Q: What does r2SCAN give for interstitial C at the coincidence interface of Al3Sc(111) with N-terminated TiN(111) (one solute atom per 0.87 nm², matched at 1:4 surface cells, rotated by 0°, TiN strained by -3.4% and -3.4%) (remark: not checked against measurements; an idealized interface, with no sites tried inside the TiN; the conductor would break within itself first)?
A: The free-surface segregation energy from an interstitial site in bulk Al3Sc (negative if bound) (solute on the Al3Sc fracture surface) is -0.68 eV.

Task: estimate the r2SCAN result for B in an interstitial site at the Al₃Sc(111)–Ru(0001) coincidence boundary (areal solute density 1/0.87 nm⁻², commensurate 3:13 surface cells, θ = 16.1°, ε(Ru) = 2.7%, 2.7%) (remark: not checked against measurements; an idealized interface, with no sites tried inside the Ru; the conductor would break within itself first).
Answer: free-surface segregation energy from an interstitial site in bulk Al3Sc (negative if bound) (solute on the Ru fracture surface) -1.97 eV

Q: What does r2SCAN give for interstitial boron at the coincidence boundary between Al₃Sc(111) and the O-terminated (0001) surface of α-quartz SiO₂ (0.87 nm² of interface per solute atom, surface cell ratio 3:4, relative rotation 30°, residual SiO₂ strain 1.7% / 1.7%) (remark: not checked against measurements; an idealized interface, with no sites tried inside the SiO2; the partner has distorted; a lower structure may exist; the conductor would break within itself first; the fracture surfaces are metastable; the bare oxygen-rich face may have a lower form)?
A: The free-surface segregation energy from an interstitial site in bulk Al3Sc (negative if bound) (solute on the Al3Sc fracture surface) is -1.24 eV.

Task: estimate the r2SCAN result for interstitial H at the metastable form of the coincidence interface of Al3Sc(111) with N-terminated wurtzite AlN(000-1) (one solute atom per 1.16 nm², matched at 4:13 surface cells, rotated by 13.9°, AlN strained by 3.2% and 3.2%) (remark: not checked against measurements; an idealized interface, with no sites tried inside the AlN; the clean interface may be only metastable; the conductor would break within itself first; the fracture surfaces are metastable; includes a transfer of charge that parted faces wouldn't have).
Answer: free-surface segregation energy from an interstitial site in bulk Al3Sc (negative if bound) (solute on the AlN fracture surface) -3.10 eV

Task: estimate the r2SCAN result for interstitial N at the coincidence interface of Al3Sc(111) with Si-terminated 3C-SiC(111) (1.16 nm² of interface per solute atom, surface cell ratio 4:13, relative rotation 13.9°, residual SiC strain 4.1% / 4.1%) (remark: not checked against measurements; an idealized interface, with no sites tried inside the SiC; the conductor would break within itself first).
Answer: free-surface segregation energy from an interstitial site in bulk Al3Sc (negative if bound) (solute on the Al3Sc fracture surface) -0.64 eV

Task: estimate the r2SCAN result for N in an interstitial site at the Al₃Sc(111)–Ti(0001) coincidence boundary (areal solute density 1/0.87 nm⁻², commensurate 1:4 surface cells, θ = 0°, ε(Ti) = -1.6%, -1.6%) (remark: not checked against measurements; an idealized interface, with no sites tried inside the Ti; a lower, rearranged form isn't counted; the conductor would break within itself first).
Answer: free-surface segregation energy from an interstitial site in bulk Al3Sc (negative if bound) (solute on the Ti fracture surface) -2.32 eV